Computed values

[r2SCAN+U] Fe2ZnAc3O9 in P-3m1, trigonal: nearest neighbours (Fe–O) = 1.93 Å, nearest neighbours (Zn–O) = 2.03 Å, nearest neighbours (Ac–O) = 2.79 Å
[r2SCAN+rVV10] IrCs2Cl5F in I4mm, tetragonal: nearest neighbours (Ir–F) = 1.95 Å, nearest neighbours (Ir–Cl) = 2.30 Å, nearest neighbours (Cs–Cl) = 3.54 Å
[r2SCAN+rVV10] Y3Ag3HfSe8 in R-3m: nearest neighbours (Hf–Se) = 2.71 Å, nearest neighbours (Y–Se) = 2.85 Å, nearest neighbours (Ag–Se) = 2.86 Å
[r²SCAN] TbRu2P2 in I4/mmm: nearest neighbours (Ru–P) = 2.34 Å, nearest neighbours (Tb–P) = 3.10 Å